Simulation summary

## orthorhombic indium aluminum antimonide (In₃Al₇Sb₁₀) [C222, No. 21]
r2SCAN+rVV10 results
calculated E_g: 1.25 eV

## Ni13Fe2O16 [C2/m]
hybrid DFT (HSE06) results
mean atomic volume: 9.3 Å^3/atom

## triclinic Ge₂As₂O₇ [P1̄, No. 2]
DFT (r2SCAN) results
G: 11 GPa
modulus of elasticity: 24 GPa

## Zn2VO4 [Imma]
hybrid DFT (HSE06) results
formation energy: -1.98 eV/atom